DFT results

Calculations on a Zn atom (bonded to 4 O at 1.92 to 2.08 Å) (the higher in coupling of 2 such) in amorphous oxide of In and Zn in the atomic ratio 1:2 (defect-free, quenched sample 3) with LAK on r²SCAN geometries (remark: such values missed their lab check; a learned potential made the glass) yield a ⁶⁷Zn quadrupolar coupling constant C_Q of 44.3 MHz.
With LAK on r²SCAN geometries, we obtain for a Zn atom (bonded to 3 O; 2.91 Å from the defect) at interstitial H (charge +1; as a hydroxyl; nearest metals Zn at 2.4 Å, Zn at 2.5 Å, Zn at 2.6 Å, Zn at 2.6 Å and Ga at 2.8 Å) in amorphous oxide of Ga and Zn in the atomic ratio 1:5 (remark: such values missed their lab check; a learned potential made the glass) a ⁶⁷Zn quadrupolar coupling constant C_Q of 52.9 MHz.
Calculations on a Zn atom (bonded to 4 O at 1.91 to 2.50 Å) in amorphous mixed oxide of indium, gallium and zinc in the atomic proportions 1:3:6 (defect-free, quenched sample 6) with r²SCAN with semicore states (remark: such values missed their lab check; a learned potential made the glass) yield a ⁶⁷Zn quadrupolar coupling constant C_Q of 37.6 MHz.
With LAK on r²SCAN geometries, we obtain for a Zn atom (bonded to 5 O at 2.00 to 2.16 Å) in amorphous oxide of In and Zn in the atomic ratio 1:5 (defect-free, quenched sample 3) (remark: such values missed their lab check; a learned potential made the glass) a ⁶⁷Zn quadrupolar coupling constant C_Q of 19.5 MHz.
With LAK on r²SCAN geometries, we obtain for a Zn atom (bonded to 4 O; to 3 O without the defect; 3.96 Å from the defect) at an O vacancy holding two H (charge +2; as one H on metal and a hydroxyl; the missing O was bonded to 2 Ga and 1 Zn; nearest metals Zn at 1.7 Å, Ga at 1.8 Å, Ga at 3.0 Å, Ga at 3.1 Å and Ga at 3.6 Å) in amorphous oxide of Ga and Zn in the atomic ratio 1:1 (remark: such values missed their lab check; a learned potential made the glass; includes a lasting rearrangement of the glass) a ⁶⁷Zn quadrupolar coupling constant C_Q of -29.2 MHz.
Calculations on a Zn atom (bonded to 3 O and 1 H; to 4 O without the defect; 1.66 Å from the defect) at an O vacancy holding one H (charge +1; as H on metal; the missing O was bonded to 1 Ga and 3 Zn; nearest metals Zn at 1.8 Å, Zn at 1.9 Å, Zn at 2.8 Å, Ga at 3.0 Å and Zn at 3.2 Å) in amorphous oxide of Ga and Zn in the atomic ratio 1:2 with HSE06 on r²SCAN geometries (remark: such values missed their lab check; a learned potential made the glass; includes a lasting rearrangement of the glass) yield a ⁶⁷Zn quadrupolar coupling constant C_Q of 26.1 MHz.
Calculations on a Zn atom (bonded to 5 O; 2.50 Å from the defect) at interstitial H (charge -1; as a hydroxyl; nearest metals Zn at 2.3 Å, Zn at 2.5 Å, Zn at 2.7 Å, In at 2.7 Å and In at 2.7 Å) in amorphous oxide of In and Zn in the atomic ratio 1:3 with LAK on r²SCAN geometries (remark: such values missed their lab check; a learned potential made the glass; it may ionize in a larger cell; metals trap two of the electrons, and in HSE06 such forms are almost never as stable as charge +1) yield a ⁶⁷Zn quadrupolar coupling constant C_Q of -29.8 MHz.
Calculations on a Zn atom (bonded to 4 O; 3.94 Å from the defect) at an O vacancy (charge 0; the missing O was bonded to 3 In; nearest metals In at 1.9 Å, In at 2.0 Å, In at 2.6 Å, Ga at 2.7 Å and Ga at 3.2 Å) in amorphous mixed oxide of indium, gallium and zinc in the atomic proportions 2:1:3 with r²SCAN (remark: such values missed their lab check; a learned potential made the glass) yield a ⁶⁷Zn quadrupolar coupling constant C_Q of 12.1 MHz and a quadrupolar asymmetry of 0.53.